Relaxed structures from a DFT study of Ce on Al's site in InAl7N8 (Cm)

They can include metastable forms and reference structures, such as a clean host or a free molecule. Learned potentials proposed many of the starting structures, and made any amorphous part.

A periodic cell (Al27CeIn4N32, charge +1), relaxed in r2SCAN with forces of up to 0.17 eV/Å left:
64
Lattice="-5.0701 6.3149 5.4776 5.0701 6.3149 -5.4776 -5.1002 6.3149 -5.4806" pbc="T T T"
Al 0.062 11 -8.22
N -0.749 9.5 -7.44
Al -2.638 9.385 -7.32
Ce -2.567 12.631 -7.34
N -0.321 12.63 -7.272
Al -2.639 15.874 -7.32
N -3.175 9.487 -5.462
In -0.007 9.489 -5.488
N 2.096 9.522 -5.506
N -3.174 15.775 -5.46
Al -0.042 6.316 -5.447
N 1.916 6.315 -5.418
Al -5.127 9.471 -5.442
Al -5.126 15.788 -5.441
N -3.064 12.629 -5.226
Al -2.549 7.891 -4.56
Al 2.526 7.963 -4.597
N -0.692 7.791 -4.51
N -0.672 11.169 -4.463
N -5.764 7.996 -4.448
N -5.759 10.917 -4.445
Al -2.554 11.016 -4.436
Al -2.555 14.243 -4.436
N -5.758 14.342 -4.446
N -5.763 17.264 -4.448
N 1.781 4.51 -2.86
N 1.78 8.12 -2.86
Al -0.097 4.683 -2.769
Al -0.098 7.949 -2.768
N -3.119 4.706 -2.743
Al -5.009 7.946 -2.742
N -3.12 7.924 -2.743
Al -5.111 11.027 -2.706
N -3.205 11.016 -2.659
Al -0.023 11.085 -2.714
Al -5.11 14.233 -2.708
N -3.204 14.244 -2.659
N -0.629 6.315 -1.98
N -5.82 9.445 -1.962
N -0.744 12.63 -1.954
N -0.597 3.127 -1.803
Al -2.494 3.16 -1.823
Al -2.592 6.316 -1.841
Al -2.494 9.47 -1.824
N -0.598 9.504 -1.802
Al -7.588 12.63 -1.823
N -5.667 12.63 -1.819
Al -2.623 12.63 -1.809
N -3.082 6.315 0.036
In -0.073 6.316 0.04
N -2.974 9.423 -0.029
In -5.077 9.457 -0.011
N -8.073 12.631 -0.005
In -0.006 12.631 -0.009
Al -5.008 6.315 0.091
Al -2.543 10.982 0.881
Al -7.619 11.057 0.917
Al -2.528 4.734 0.967
N -5.742 7.776 1.014
Al -2.527 7.896 0.966
N -5.762 11.155 0.968
N -3.182 4.801 2.76
N -3.182 7.829 2.759
Al -5.093 7.861 2.763

A periodic cell (Al27CeIn4N32, charge -1), relaxed in r2SCAN with forces of up to 0.28 eV/Å left:
64
Lattice="-5.0701 6.3149 5.4776 5.0701 6.3149 -5.4776 -5.1002 6.3149 -5.4806" pbc="T T T"
In -0.049 12.631 -10.936
Al 0.036 10.995 -8.215
N -0.752 9.483 -7.438
Al -2.649 9.413 -7.311
Ce -2.552 12.63 -7.291
N -0.213 12.63 -7.256
Al -2.65 15.848 -7.311
N -3.009 6.316 -5.464
In 0.001 9.486 -5.486
N 2.105 9.526 -5.488
Al -0.04 6.315 -5.439
N 1.909 6.316 -5.443
Al -5.12 9.501 -5.438
N -3.168 9.478 -5.444
Al -5.12 15.76 -5.438
N -3.169 15.783 -5.444
N -2.997 12.63 -5.103
Al 2.524 7.947 -4.563
N -0.7 7.793 -4.514
Al -2.556 7.892 -4.544
N -5.755 8.024 -4.458
N -5.756 17.237 -4.458
N -5.754 10.951 -4.446
Al -2.535 11.011 -4.415
N -0.644 11.15 -4.425
Al -2.535 14.249 -4.415
N -5.754 14.309 -4.447
N 1.738 4.471 -2.881
N 1.738 8.16 -2.881
N -3.152 4.675 -2.746
Al -0.115 4.71 -2.749
Al -5.034 7.95 -2.737
Al -0.115 7.921 -2.749
N -3.152 7.956 -2.746
Al -5.109 11.038 -2.711
Al -0.011 11.073 -2.686
Al -5.109 14.222 -2.712
N -3.204 11.009 -2.635
N -3.204 14.252 -2.635
N -0.82 6.315 -2.038
N -5.823 9.463 -1.96
N -0.734 12.63 -1.937
N -0.611 3.13 -1.788
Al -2.502 3.165 -1.806
Al -2.718 6.315 -1.832
Al -2.502 9.466 -1.806
N -0.612 9.501 -1.788
Al -7.585 12.631 -1.801
N -5.67 12.631 -1.806
Al -2.621 12.63 -1.812
In -0.003 6.315 -0.058
N -2.966 9.42 -0.011
In -5.07 9.46 -0.008
Al -5.023 6.315 0.115
N -3.102 6.316 0.076
Al -2.546 10.999 0.914
Al -7.626 11.054 0.933
Al -2.519 4.746 0.984
Al -2.519 7.885 0.984
N -5.77 11.153 0.964
N -5.714 7.795 1.053
N -3.173 4.805 2.787
N -3.174 7.827 2.787
Al -5.081 7.873 2.792

A periodic cell (Al27CeIn4N32, charge -1, atomic moments summing to 1.5 μB), relaxed in r2SCAN with forces of up to 0.11 eV/Å left:
64
Lattice="-5.0701 6.3149 5.4776 5.0701 6.3149 -5.4776 -5.1002 6.3149 -5.4806" pbc="T T T"
Al 0.051 11.001 -8.21
N -0.74 9.479 -7.444
Al -2.641 9.426 -7.334
Ce -2.533 12.63 -7.336
N -0.179 12.63 -7.263
Al -2.641 15.834 -7.334
N -3.013 6.315 -5.48
Al -0.038 6.315 -5.453
N 1.909 6.315 -5.457
In 5.046 6.315 -5.468
N -3.172 9.485 -5.464
In 0.005 9.482 -5.49
N 2.11 9.524 -5.503
N -3.172 15.776 -5.464
Al -5.121 9.486 -5.446
Al -5.121 15.774 -5.446
N -3.058 12.63 -5.127
Al -2.559 7.896 -4.565
Al 2.523 7.946 -4.57
N -0.709 7.787 -4.526
N -5.754 8.017 -4.453
N -5.754 10.932 -4.451
N -5.754 14.328 -4.451
N -5.754 17.244 -4.453
Al -2.547 11.027 -4.438
N -0.652 11.161 -4.448
Al -2.547 14.234 -4.438
N 1.727 4.46 -2.905
N 1.727 8.171 -2.905
N -3.128 4.676 -2.76
Al -0.107 4.699 -2.771
Al -0.107 7.931 -2.771
N -3.128 7.954 -2.76
Al -5.019 7.945 -2.732
Al -5.101 11.036 -2.716
N -3.197 11.008 -2.652
Al -0.01 11.073 -2.704
Al -5.101 14.224 -2.717
N -3.197 14.253 -2.652
N -0.753 6.315 -2.011
N -5.81 9.467 -1.966
N -0.735 12.63 -1.954
N -0.61 3.127 -1.797
Al -2.497 3.162 -1.818
Al -2.698 6.315 -1.836
Al -2.497 9.469 -1.818
N -0.61 9.504 -1.797
Al -7.585 12.63 -1.817
N -5.668 12.63 -1.821
Al -2.621 12.63 -1.827
In -0.031 6.315 -0.021
N -2.96 9.422 -0.026
In -5.065 9.463 -0.012
Al -5.002 6.315 0.093
N -3.077 6.315 0.077
Al -7.63 11.05 0.913
Al -2.548 11 0.907
Al -2.518 4.736 0.981
N -5.723 7.785 1.03
Al -2.518 7.896 0.981
N -5.779 11.159 0.952
N -3.171 4.802 2.78
N -3.171 7.829 2.78
Al -5.08 7.873 2.773

A periodic cell (Al27CeIn4N32, charge -3, atomic moments summing to 1.3 μB), relaxed in r2SCAN:
64
Lattice="-5.0701 6.3149 5.4776 5.0701 6.3149 -5.4776 -5.1002 6.3149 -5.4806" pbc="T T T"
In -0.045 12.629 -10.939
Al -0.007 10.976 -8.228
N -0.746 9.46 -7.434
Al -2.636 9.434 -7.323
Ce -2.658 12.629 -7.295
N -0.212 12.631 -7.291
Al -2.636 15.826 -7.324
N -3.005 6.316 -5.452
N 1.941 6.315 -5.453
In 0.024 9.457 -5.489
Al -5.096 9.592 -5.466
N 2.122 9.554 -5.526
Al -5.096 15.665 -5.466
Al -0.021 6.315 -5.405
N -3.144 9.465 -5.446
Al -0.066 12.629 -5.365
N -3.143 15.796 -5.447
N -2.704 12.627 -5.091
Al 2.544 7.986 -4.608
N -0.678 7.794 -4.496
Al -2.534 7.885 -4.521
N -5.748 8.051 -4.495
N -5.749 17.209 -4.494
N -5.777 10.998 -4.433
Al -2.487 10.998 -4.429
N -0.59 11.097 -4.404
N -5.787 14.273 -4.42
Al -2.489 14.26 -4.431
N 1.757 4.427 -2.962
N 1.76 8.202 -2.963
N -3.218 4.63 -2.77
Al -5.075 7.969 -2.752
N -3.215 7.999 -2.769
Al -0.096 4.753 -2.68
Al -0.092 7.872 -2.669
N -3.202 11.016 -2.651
Al -5.108 11.059 -2.726
Al 0.016 11.057 -2.678
Al -5.11 14.205 -2.72
N -3.202 14.244 -2.652
N -1.05 6.309 -2.207
N -5.817 9.488 -1.965
N -0.718 12.63 -1.953
Al -2.851 6.314 -1.858
N -0.623 3.118 -1.8
Al -2.504 3.17 -1.836
Al -2.503 9.461 -1.835
N -0.624 9.514 -1.8
Al -7.569 12.63 -1.785
N -5.654 12.631 -1.775
Al -2.605 12.63 -1.84
In 0.058 6.33 -0.211
N -2.952 9.393 -0.048
In -5.05 9.486 -0.018
N -3.181 6.316 0.081
Al -2.528 10.96 0.871
Al -2.529 4.777 0.974
Al -2.535 7.857 0.977
Al -7.605 11.061 0.956
N -5.75 11.149 0.976
N -5.662 7.848 1.073
N -3.157 4.81 2.807
N -3.16 7.82 2.81
Al -5.056 7.888 2.799

A periodic cell (Al27CeIn4N32, charge -3, atomic moments summing to 2.4 μB), relaxed in r2SCAN with forces of up to 0.19 eV/Å left:
64
Lattice="-5.0701 6.3149 5.4776 5.0701 6.3149 -5.4776 -5.1002 6.3149 -5.4806" pbc="T T T"
Al 0.003 11.001 -8.23
N -0.735 9.472 -7.428
Al -2.63 9.428 -7.333
Ce -2.67 12.63 -7.306
N -0.227 12.63 -7.265
Al -2.63 15.832 -7.333
N -3.016 6.315 -5.463
N -3.134 9.482 -5.459
In 0.038 9.455 -5.474
N 2.132 9.514 -5.504
Al -5.087 9.588 -5.486
Al -5.087 15.672 -5.486
N -3.134 15.779 -5.458
Al -0.038 6.315 -5.433
In 5.032 6.315 -5.449
N -2.953 12.63 -5.021
Al 2.578 7.892 -4.562
N -0.703 7.788 -4.502
Al -2.556 7.895 -4.541
N -5.696 8.083 -4.51
N -5.696 17.177 -4.51
N -5.777 10.97 -4.422
Al -2.517 11.01 -4.429
N -0.62 11.137 -4.439
N -5.777 14.29 -4.423
Al -2.517 14.25 -4.429
N 1.745 4.397 -2.958
N 1.745 8.234 -2.958
N -3.183 4.663 -2.757
Al -5.067 7.944 -2.752
N -3.183 7.967 -2.757
Al -0.08 4.719 -2.708
Al -0.079 7.912 -2.708
Al -5.107 11.044 -2.716
N -3.205 10.993 -2.653
Al -0.004 11.068 -2.696
Al -5.107 14.216 -2.716
N -3.205 14.268 -2.653
N -0.911 6.315 -2.114
N -5.805 9.474 -1.951
N -0.734 12.63 -1.956
Al -2.629 12.63 -1.864
N -0.629 3.113 -1.817
Al -2.505 3.169 -1.818
Al -2.769 6.315 -1.844
Al -2.505 9.462 -1.818
N -0.629 9.518 -1.817
Al -7.587 12.63 -1.798
N -5.677 12.63 -1.8
In 0.024 6.315 -0.113
N -3.184 12.63 -0.051
N -2.938 9.432 -0.026
In -5.032 9.49 0.004
Al -5.049 6.315 0.089
N -3.124 6.316 0.08
Al -7.626 11.051 0.936
Al -2.492 11.054 0.916
Al -2.523 4.74 0.983
N -5.691 7.808 1.038
Al -2.523 7.891 0.984
N -5.774 11.158 0.975
N -3.173 4.813 2.799
N -3.173 7.819 2.799
Al -5.075 7.878 2.781

A periodic cell (Al27CeIn4N32, charge -2, atomic moments summing to 0.9 μB), relaxed in r2SCAN with forces of up to 0.21 eV/Å left:
64
Lattice="-5.0701 6.3149 5.4776 5.0701 6.3149 -5.4776 -5.1002 6.3149 -5.4806" pbc="T T T"
In -0.051 12.643 -10.933
Al 0.035 10.981 -8.223
N -0.754 9.464 -7.466
Al -2.651 9.429 -7.323
Ce -2.569 12.59 -7.289
N -0.176 12.62 -7.263
Al -2.657 15.837 -7.305
In -0.002 9.494 -5.514
N 2.097 9.535 -5.484
N -3.01 6.315 -5.449
Al -0.033 6.318 -5.416
N 1.926 6.317 -5.431
N -3.156 9.479 -5.443
Al -5.112 9.555 -5.442
Al -5.116 15.729 -5.438
N -3.162 15.786 -5.436
N -2.849 12.667 -5.078
Al 2.51 7.969 -4.551
N -0.696 7.815 -4.538
Al -2.553 7.897 -4.534
N -5.771 8.036 -4.46
N -5.723 14.241 -4.486
N -5.755 17.232 -4.469
N -5.797 10.938 -4.385
Al -2.523 11.032 -4.42
N -0.626 11.132 -4.412
Al -2.505 14.266 -4.394
N 1.748 4.449 -2.932
N 1.725 8.151 -2.868
N -3.174 4.646 -2.75
Al -0.141 7.92 -2.756
N -3.204 8.002 -2.766
Al -0.098 4.773 -2.652
Al -5.065 7.962 -2.733
Al -5.116 11.032 -2.687
Al -0.006 11.07 -2.678
Al -5.105 14.197 -2.737
N -3.206 11.014 -2.63
N -3.205 14.256 -2.624
N -0.993 6.382 -2.149
N -5.833 9.459 -1.919
N -0.728 12.637 -1.941
N -0.625 3.12 -1.781
Al -2.503 3.167 -1.798
Al -2.822 6.332 -1.846
Al -2.504 9.464 -1.818
N -0.614 9.508 -1.786
Al -7.579 12.629 -1.786
N -5.665 12.627 -1.783
Al -2.617 12.637 -1.817
In 0.046 6.195 -0.158
N -2.939 9.397 -0.026
In -5.039 9.492 0.025
Al -5.059 6.323 0.129
N -3.135 6.309 0.094
Al -2.541 10.973 0.893
Al -2.539 4.754 1.002
Al -2.496 7.856 0.975
Al -7.607 11.058 0.956
N -5.755 11.166 1.002
N -5.68 7.831 1.069
N -3.178 4.805 2.817
N -3.153 7.819 2.796
Al -5.061 7.89 2.799

A periodic cell (Al27CeIn4N32, charge -2, atomic moments summing to 1.9 μB), relaxed in r2SCAN with forces of up to 0.24 eV/Å left:
64
Lattice="-5.0701 6.3149 5.4776 5.0701 6.3149 -5.4776 -5.1002 6.3149 -5.4806" pbc="T T T"
Al 0.002 11.01 -8.201
N -0.739 9.473 -7.428
Al -2.632 9.431 -7.32
Ce -2.731 12.631 -7.261
N -0.31 12.631 -7.261
Al -2.632 15.83 -7.322
N -3.005 6.315 -5.459
In 5.054 6.315 -5.466
Al -5.103 9.538 -5.451
In 0.007 9.468 -5.474
N 2.112 9.547 -5.513
Al -5.101 15.722 -5.451
Al -0.026 6.316 -5.41
N 1.932 6.316 -5.441
N -3.153 9.473 -5.442
N -3.153 15.788 -5.443
N -2.983 12.631 -5.03
Al 2.539 7.977 -4.591
N -0.7 7.789 -4.49
Al -2.554 7.89 -4.533
N -5.749 8.03 -4.469
N -5.748 17.229 -4.468
N -5.772 10.956 -4.423
Al -2.526 11.013 -4.417
N -0.631 11.147 -4.43
Al -2.526 14.248 -4.417
N -5.771 14.306 -4.422
N 1.763 4.43 -2.945
N 1.763 8.2 -2.944
N -3.18 4.683 -2.749
Al -0.075 4.706 -2.71
Al -5.068 7.937 -2.725
N -3.18 7.948 -2.748
Al -0.076 7.926 -2.71
Al -5.103 11.041 -2.705
Al -0.004 11.072 -2.69
Al -5.102 14.22 -2.704
N -3.201 10.997 -2.631
N -3.2 14.263 -2.631
N -0.844 6.315 -2.072
N -0.734 12.63 -1.951
N -5.809 9.474 -1.95
N -0.621 3.114 -1.796
Al -2.505 3.18 -1.821
Al -2.715 6.316 -1.838
Al -2.505 9.451 -1.82
N -0.621 9.517 -1.795
Al -7.576 12.631 -1.793
N -5.657 12.63 -1.784
Al -2.62 12.63 -1.828
In 0.016 6.315 -0.075
N -2.958 9.399 -0.034
In -5.062 9.477 0.003
Al -5.049 6.316 0.088
N -3.116 6.315 0.073
Al -2.53 10.97 0.886
Al -7.623 11.056 0.944
Al -2.525 4.749 0.991
N -5.701 7.799 1.048
Al -2.525 7.881 0.99
N -5.768 11.157 0.987
N -3.169 4.811 2.802
N -3.169 7.822 2.802
Al -5.073 7.873 2.789

A periodic cell (Al27CeIn4N32, atomic moments summing to 0.9 μB), relaxed in r2SCAN with forces of up to 0.16 eV/Å left:
64
Lattice="-5.0701 6.3149 5.4776 5.0701 6.3149 -5.4776 -5.1002 6.3149 -5.4806" pbc="T T T"
Al 0.069 11.008 -8.204
N -0.753 9.504 -7.43
Al -2.652 9.403 -7.324
Ce -2.539 12.631 -7.332
N -0.212 12.63 -7.255
Al -2.653 15.858 -7.325
N -3.011 6.316 -5.472
In 5.051 6.315 -5.474
N -3.177 9.49 -5.454
In -0.008 9.491 -5.476
N 2.096 9.532 -5.5
N -3.177 15.77 -5.454
Al -0.038 6.315 -5.436
N 1.918 6.315 -5.414
Al -5.128 9.471 -5.429
Al -5.128 15.79 -5.429
N -3.099 12.631 -5.151
Al -2.554 7.896 -4.558
Al 2.514 7.972 -4.572
N -0.703 7.789 -4.51
N -5.767 7.998 -4.435
N -5.763 10.913 -4.431
Al -2.566 11.035 -4.424
N -0.672 11.172 -4.448
Al -2.566 14.226 -4.424
N -5.763 14.348 -4.431
N -5.767 17.262 -4.435
N 1.744 4.462 -2.885
N 1.744 8.169 -2.885
Al -0.099 4.685 -2.761
Al -0.099 7.946 -2.762
N -3.112 4.688 -2.748
Al -5.001 7.937 -2.726
N -3.112 7.943 -2.748
Al -5.112 11.024 -2.695
Al -0.023 11.08 -2.702
Al -5.112 14.237 -2.695
N -3.207 11.009 -2.637
N -3.207 14.252 -2.637
N -0.676 6.316 -1.976
N -5.824 9.441 -1.952
N -0.747 12.63 -1.947
N -0.607 3.124 -1.785
Al -2.496 3.163 -1.81
Al -2.647 6.315 -1.827
Al -2.496 9.468 -1.81
N -0.607 9.507 -1.785
Al -7.589 12.63 -1.81
N -5.669 12.63 -1.806
Al -2.63 12.63 -1.802
In -0.07 6.315 0.038
N -2.974 9.414 -0.022
In -5.078 9.456 0.001
Al -4.992 6.315 0.098
N -3.066 6.316 0.075
Al -7.624 11.05 0.92
Al -2.556 10.974 0.906
Al -2.526 4.734 0.99
N -5.742 7.774 1.03
Al -2.526 7.898 0.99
N -5.772 11.157 0.968
N -3.183 4.808 2.783
N -3.183 7.823 2.783
Al -5.093 7.866 2.776

A periodic cell (Al27CeIn4N32, charge +1), relaxed in r2SCAN with forces of up to 0.19 eV/Å left:
64
Lattice="-5.0701 6.3149 5.4776 5.0701 6.3149 -5.4776 -5.1002 6.3149 -5.4806" pbc="T T T"
Al -0.034 11.038 -8.2
Al -2.637 9.533 -7.377
N -0.742 9.471 -7.439
Al -2.518 12.625 -7.293
N -0.617 12.602 -7.272
Al -2.629 15.792 -7.29
N -3.284 9.727 -5.603
In 0.074 9.505 -5.522
N 2.173 9.463 -5.485
N -2.996 12.682 -5.479
N -3.185 15.746 -5.45
Al -0.044 12.62 -5.426
Al -5.123 15.769 -5.428
N -0.422 7.767 -4.481
Ce -2.625 7.924 -4.495
Al 2.579 7.888 -4.528
N -5.63 8.011 -4.463
N -5.773 10.968 -4.457
Al -2.565 11.138 -4.546
N -0.691 11.132 -4.478
Al -2.546 14.213 -4.523
N -5.77 14.312 -4.461
N -5.75 17.241 -4.456
N -3.188 4.733 -2.715
Al -0.029 4.772 -2.744
N 1.881 4.802 -2.747
Al 0.07 7.87 -2.688
N 1.965 7.875 -2.711
Al -5.103 11.025 -2.727
N -3.184 11.005 -2.725
Al -0.03 11.048 -2.74
Al -5.11 14.221 -2.728
N -3.195 14.226 -2.721
Al -5.177 7.91 -2.629
N -3.293 7.916 -2.393
N -0.737 6.333 -1.969
N -0.725 12.623 -2.002
Al -2.499 3.151 -1.852
N -0.6 3.167 -1.86
N -5.83 9.499 -1.937
Al -7.582 12.571 -1.905
Al -2.602 12.629 -1.858
N -0.586 9.456 -1.814
N -5.656 12.624 -1.82
Al -2.62 6.279 -1.719
Al -2.504 9.505 -1.714
N -8.112 12.413 -0.127
Al -0.095 3.23 -0.015
In 0.003 6.326 -0.004
In -5.068 9.472 0.003
Al -5.016 12.584 0.001
N -3.08 12.618 0
In -0.057 12.581 -0.049
N -3.17 6.288 0.094
N -2.969 9.489 0.083
Al -7.62 10.966 0.944
Al -2.532 4.722 0.97
N -5.738 7.782 1.009
Al -2.54 7.889 0.98
Al -2.52 11.063 0.969
N -5.75 11.173 0.995
N -3.197 4.711 2.735
Al -5.087 7.878 2.747
N -3.172 7.874 2.794

A periodic cell (Al27CeIn4N32, charge -1, atomic moments summing to 1.4 μB), relaxed in r2SCAN:
64
Lattice="-5.0701 6.3149 5.4776 5.0701 6.3149 -5.4776 -5.1002 6.3149 -5.4806" pbc="T T T"
Al -0.033 11.051 -8.211
N -0.744 9.48 -7.458
Al -2.648 9.535 -7.368
Al -2.527 12.618 -7.275
N -0.631 12.593 -7.256
Al -2.634 15.801 -7.27
N -3.325 9.81 -5.647
In 0.024 9.496 -5.513
N 2.137 9.467 -5.498
In -5.079 12.619 -5.478
N -2.98 12.682 -5.454
Al -0.03 12.625 -5.424
N -3.175 15.721 -5.426
Al -5.11 15.788 -5.424
N -0.333 7.749 -4.475
Ce -2.656 7.921 -4.548
Al 2.505 7.89 -4.508
N -5.786 10.954 -4.459
Al -2.559 11.106 -4.538
N -0.677 11.157 -4.47
Al -2.533 14.206 -4.509
N -5.76 14.314 -4.469
N -5.731 17.274 -4.473
N -5.756 8.042 -4.413
N 1.888 4.809 -2.77
N -3.189 4.725 -2.712
Al -0.023 4.77 -2.738
Al 0.059 7.873 -2.692
N 1.953 7.876 -2.66
Al -5.106 11.022 -2.733
N -3.195 11.022 -2.717
Al -0.024 11.05 -2.73
Al -5.111 14.224 -2.73
N -3.197 14.223 -2.715
Al -5.184 7.91 -2.625
N -3.335 7.915 -2.34
N -0.737 6.328 -1.958
N -0.733 12.615 -1.997
N -0.624 3.168 -1.871
N -5.837 9.51 -1.919
Al -7.577 12.567 -1.904
Al -2.514 3.152 -1.848
Al -2.496 9.482 -1.763
N -0.564 9.463 -1.798
N -5.646 12.624 -1.839
Al -2.6 12.624 -1.85
Al -2.633 6.3 -1.74
N -8.073 12.304 -0.179
Al -0.088 3.197 -0.02
In -5.031 9.463 0.001
Al -5.022 12.585 0.003
N -3.083 12.608 -0.01
N -3.158 6.281 0.091
N -2.931 9.501 0.067
Al -7.608 10.961 0.942
Al -2.541 4.706 0.957
N -5.723 7.783 1.018
Al -2.531 7.892 0.962
Al -2.495 11.078 0.952
N -5.73 11.156 1.002
N -3.196 4.701 2.713
Al -5.079 7.873 2.769
N -3.165 7.876 2.764
In -5.059 6.351 5.441

A periodic cell (Al27CeIn4N32, charge -3), relaxed in r2SCAN with forces of up to 0.16 eV/Å left:
64
Lattice="-5.0701 6.3149 5.4776 5.0701 6.3149 -5.4776 -5.1002 6.3149 -5.4806" pbc="T T T"
Al -0.088 11.025 -8.226
N -0.77 9.442 -7.469
Al -2.662 9.514 -7.342
N -0.683 12.569 -7.259
Al -2.634 15.798 -7.26
Al -2.635 12.596 -7.198
N -3.278 9.689 -5.573
In 0.021 9.521 -5.54
N 2.122 9.502 -5.5
In -5.019 6.355 -5.37
Al -0.144 12.617 -5.396
Al -5.096 15.728 -5.416
N -3.153 15.709 -5.404
N -2.783 12.637 -5.314
N -0.197 7.769 -4.513
Al 2.433 7.902 -4.519
N -5.856 8.114 -4.463
N -5.771 11.022 -4.455
Al -2.528 11.043 -4.474
N -5.736 14.24 -4.476
Al -2.498 14.195 -4.459
N -5.745 17.216 -4.492
Ce -2.518 7.808 -4.352
N -0.646 11.118 -4.405
N 1.897 4.768 -2.771
N -3.273 4.639 -2.712
Al -0.06 4.883 -2.681
Al -5.277 7.898 -2.686
N 1.977 7.882 -2.66
Al -5.09 11.033 -2.74
N -3.176 11.022 -2.666
Al 0.011 11.053 -2.679
Al -5.087 14.194 -2.746
N -3.17 14.211 -2.671
Al 0.062 7.818 -2.643
N -1.177 6.434 -2.452
N -3.473 7.974 -2.318
N -5.856 9.524 -1.931
Al -7.537 12.562 -1.901
N -0.665 12.629 -1.906
Al -2.508 3.154 -1.827
N -0.612 3.187 -1.845
Al -2.837 6.293 -1.778
Al -2.48 9.467 -1.757
N -0.536 9.465 -1.775
N -5.616 12.618 -1.842
Al -2.55 12.614 -1.814
In 0.09 6.29 -0.222
N -7.954 12.33 -0.166
Al -0.082 3.255 0.008
In -4.995 9.426 -0.037
Al -5.005 12.554 -0.002
N -3.069 12.576 0
N -3.225 6.276 0.09
N -2.902 9.463 0.071
Al -2.53 4.729 0.951
Al -2.511 7.851 0.956
Al -7.563 10.954 0.977
Al -2.496 11.044 0.959
N -5.672 11.098 0.983
N -5.688 7.811 1.067
N -3.171 4.713 2.727
Al -5.058 7.888 2.8
N -3.147 7.857 2.778

A periodic cell (Al27CeIn4N32, charge -3, atomic moments summing to 1.3 μB), relaxed in r2SCAN:
64
Lattice="-5.0701 6.3149 5.4776 5.0701 6.3149 -5.4776 -5.1002 6.3149 -5.4806" pbc="T T T"
Al -0.019 11.107 -8.275
N -0.722 9.514 -7.522
Al -2.616 9.535 -7.364
Al -2.521 12.642 -7.262
Al -2.634 15.83 -7.262
N -0.631 12.607 -7.24
N -3.317 9.833 -5.646
In -5.005 6.401 -5.524
In -0.051 9.443 -5.545
N 2.058 9.471 -5.495
In -5.083 12.605 -5.445
Al -0.03 12.612 -5.414
N -2.98 12.713 -5.437
Al -5.129 15.841 -5.441
N -3.181 15.781 -5.418
Ce -2.731 7.856 -4.561
Al 2.406 7.87 -4.512
N -5.812 10.919 -4.488
Al -2.558 11.126 -4.546
N -0.682 11.13 -4.485
Al -2.517 14.241 -4.498
N -5.751 14.344 -4.524
N -5.803 17.287 -4.501
N -0.359 7.745 -4.423
N -5.906 8.071 -4.371
Al -5.099 10.998 -2.78
Al -5.082 14.264 -2.796
N -3.176 4.723 -2.694
Al 0.019 4.726 -2.654
N 1.916 4.823 -2.728
Al -5.192 7.9 -2.665
Al 0.036 7.859 -2.666
N -3.199 10.981 -2.745
Al -0.065 11.067 -2.723
N -3.189 14.26 -2.729
N 1.918 7.889 -2.619
N -3.333 7.932 -2.306
N -5.546 12.643 -2.042
N -0.85 12.582 -2.024
N -0.726 6.302 -1.923
N -5.839 9.515 -1.914
Al -7.512 12.608 -1.944
N -0.632 3.138 -1.817
Al -2.518 3.155 -1.822
Al -2.624 6.301 -1.753
N -0.587 9.465 -1.81
Al -2.69 12.62 -1.834
Al -2.509 9.493 -1.743
N -7.265 12.327 -0.204
Al -0.092 3.12 0.007
In -5.022 9.412 -0.002
Al -5.326 12.526 -0.011
N -3.212 12.602 -0.016
N -3.157 6.281 0.091
N -2.937 9.508 0.068
Al -2.519 7.908 0.942
Al -2.557 11.115 0.943
Al -2.568 4.689 0.956
N -5.713 7.755 1.047
Al -7.521 10.993 0.977
N -5.625 11.005 1.127
N -3.221 4.734 2.733
N -3.148 7.898 2.726
Al -5.079 7.828 2.845

A periodic cell (Al27CeIn4N32, charge -2, atomic moments summing to 0.9 μB), relaxed in r2SCAN with forces of up to 0.20 eV/Å left:
64
Lattice="-5.0701 6.3149 5.4776 5.0701 6.3149 -5.4776 -5.1002 6.3149 -5.4806" pbc="T T T"
Al -0.035 11.083 -8.249
N -0.741 9.497 -7.506
Al -2.645 9.528 -7.375
Al -2.53 12.624 -7.264
Al -2.635 15.806 -7.253
N -0.634 12.594 -7.232
In 0.001 9.486 -5.553
N -3.3 9.821 -5.645
N 2.097 9.466 -5.509
In -5.078 12.601 -5.473
Al -0.024 12.618 -5.403
N -2.978 12.691 -5.442
N -3.171 15.721 -5.41
Al -5.105 15.826 -5.436
Ce -2.673 7.915 -4.553
N -0.339 7.752 -4.481
Al 2.44 7.891 -4.485
N -5.777 10.918 -4.484
Al -2.559 11.117 -4.538
N -0.678 11.132 -4.486
Al -2.518 14.208 -4.495
N -5.743 14.329 -4.5
N -5.696 17.36 -4.53
N -5.899 8.094 -4.289
N 1.909 4.815 -2.769
Al -5.104 14.232 -2.761
N -3.194 4.732 -2.715
Al -0.005 4.765 -2.718
Al 0.035 7.867 -2.688
Al -5.115 11.001 -2.749
N -3.21 10.994 -2.729
Al -0.035 11.034 -2.743
N -3.2 14.228 -2.715
Al -5.216 7.925 -2.594
N 1.909 7.875 -2.621
N -3.353 7.911 -2.332
N -0.742 6.322 -1.951
N -0.798 12.555 -2.049
N -0.646 3.187 -1.877
N -5.837 9.53 -1.86
Al -7.557 12.566 -1.91
N -5.622 12.626 -1.891
Al -2.523 3.159 -1.846
Al -2.507 9.477 -1.759
N -0.58 9.455 -1.809
Al -2.633 12.608 -1.85
Al -2.637 6.297 -1.741
N -7.883 12.279 -0.171
In 0.075 0.197 -0.116
Al -0.078 3.085 -0.027
In -5.002 9.442 0.042
Al -5.084 12.567 -0.01
N -3.132 12.611 -0.017
N -3.149 6.275 0.093
N -2.903 9.513 0.071
Al -2.512 7.894 0.949
Al -2.472 11.114 0.936
Al -2.534 4.683 0.95
Al -7.565 10.946 0.958
N -5.685 11.125 1.035
N -5.706 7.769 1.058
N -3.201 4.697 2.709
N -3.135 7.872 2.735
Al -5.063 7.847 2.854
